formula; space group; case; theory; density of states within about 0.2 eV of the Fermi energy [states/eV per atom]
Co2PtAl3; P4/mmm; -; mBEEF; 0.266
Ti5Nb4Ir; P4/mmm; on the lattice of Ti5Mo4Ir; WC; 1.323